Relaxed structures from a DFT study of the ligand transfer F* + Al(CH3)3 → CH3* + AlF(CH3)2, which hands CH3 to a top La atom (originally bonded to 9 F) on LaF3(0001)

They can include metastable forms and reference structures, such as a clean host or a free molecule. Learned potentials proposed many of the starting structures, and made any amorphous part.

A slab (AlC3F81H9La27), relaxed in r2SCAN+rVV10 with the first 24 atoms held:
121
Lattice="12.3864 0 0 6.1932 10.727 0 0 0 27.5" pbc="T T F"
F 9.851 0.834 6.003
F 6.738 0.966 6.004
F 1.99 1.778 6.003
F 3.66 4.408 6.004
F 12.938 4.535 6
F 8.18 5.353 6.004
F 9.845 7.982 6
F 6.738 8.114 6.003
F 14.376 8.937 6
F 10.323 3.577 6.57
F 16.513 7.152 6.57
F 10.322 10.725 6.57
F 0 0 7.025
F 6.193 3.575 7.03
F 12.386 7.151 7.018
La 8.314 2.275 7.205
La 4.007 2.389 7.205
La 12.455 2.486 7.204
La 14.505 5.848 7.205
La 10.198 5.968 7.205
La 6.259 6.062 7.205
La 8.312 9.424 7.204
La 16.392 9.543 7.204
La 12.455 9.638 7.205
F 14.449 3.575 8.013
F 8.257 7.153 8.012
F 14.453 10.726 8.015
F 2.273 0.901 8.413
F 5.836 1.157 8.409
F 10.47 1.514 8.407
F 8.463 4.481 8.409
F 12.03 4.73 8.404
F 4.277 5.09 8.424
F 14.663 8.057 8.406
F 5.836 8.307 8.407
F 10.465 8.673 8.411
F 8.123 2.138 9.606
F 12.66 2.368 9.611
F 3.979 2.623 9.617
F 14.295 5.726 9.603
F 6.48 5.977 9.613
F 10.192 6.209 9.6
F 8.104 9.303 9.613
F 12.664 9.525 9.602
F 16.398 9.777 9.617
F 4.129 0.009 10.379
F 10.317 3.581 10.358
F 4.128 7.135 10.377
La 2.112 1.219 10.848
La 6.188 1.156 10.837
La 10.284 1.229 10.832
F 6.199 3.584 10.826
La 12.372 4.727 10.822
La 8.298 4.797 10.828
La 6.183 8.291 10.829
La 10.284 8.377 10.838
La 14.493 8.359 10.823
La 4.091 4.778 10.867
F 12.384 7.155 10.888
F 18.577 10.725 10.93
F 14.433 3.584 11.269
F 8.26 7.164 11.264
F 14.46 10.718 11.254
F 4.282 2.153 12.097
F 12.076 2.439 12.073
F 8.421 2.653 12.071
F 10.436 5.697 12.051
F 5.895 5.964 12.097
F 14.62 6.203 12.059
F 16.626 9.204 12.085
F 12.085 9.569 12.06
F 8.461 9.79 12.08
F 10.1 0.872 13.24
F 6.626 1.118 13.21
F 8.124 5.171 13.242
F 1.904 1.554 13.255
F 3.839 4.464 13.287
F 12.681 4.806 13.261
F 10.161 8.065 13.279
F 6.593 8.29 13.252
F 14.272 8.593 13.265
F 4.128 0.066 13.715
F 10.299 3.553 13.684
F 4.163 7.096 13.77
La 14.495 6.012 14.44
La 8.356 2.349 14.479
La 12.305 2.475 14.477
La 10.28 5.828 14.457
La 6.238 6.093 14.504
La 16.468 9.414 14.47
La 8.387 9.569 14.476
La 12.31 9.652 14.457
F 12.376 0 14.597
La 4.045 2.327 14.557
F 6.186 3.612 14.568
F 12.361 7.167 14.72
F 14.39 3.629 15.094
F 8.316 7.181 15.119
F 14.47 10.683 15.092
F 5.796 1.015 15.591
F 8.681 4.413 15.626
F 2.435 0.869 15.663
F 10.382 1.739 15.664
F 11.811 4.515 15.681
F 4.172 5.229 15.682
F 14.946 7.978 15.676
F 5.708 8.167 15.661
F 10.393 9.032 15.695
H 6.931 5.095 17.199
H 5.048 2.317 17.266
H 3.273 2.441 17.314
Al 4.313 4.896 17.487
H 6.233 6.7 17.527
C 4.209 2.92 17.627
H 14.182 5.465 17.622
C 6.139 5.63 17.745
H 15.119 6.901 18.042
C 15.086 5.814 18.145
H 4.222 2.75 18.712
H 6.44 5.526 18.794
H 14.89 5.599 19.2
